* Sr2HfMnO6 [P4/mmm, tetragonal], -1% [001] uniaxial strain: DFT (PBE) (remark: not the ground state) mean transverse strain 0.210 %
* Al2SeS [P-3m1]: PET-OMAD-S+D3(BJ) (machine-learned potential) (remark: without LO-TO splitting) highest zone-center phonon 479 cm⁻¹